DFT results

SrCO3 (strontium carbonate) (Imm2), B at the C position, sublattice concentration 1/8; DFT (PBEsol); energy of substitution -0.34 eV
ZrSiO4 (zirconium silicate) (I4_1/amd), Mo at the Zr position, sublattice concentration 1/6; hybrid DFT (HSE06); calculated largest energy gap near the Fermi level 1.405 eV; calculated ε(lowest unoccupied) − ε(highest occupied) 1.325 eV; total spin magnetic moment of the cell 2 μB; maximum site-projected spin moment 1.713 μB [experiment: undoped ZrSiO4 (body-centred tetragonal, I41/amd): band gap 6.5 eV (approximate)]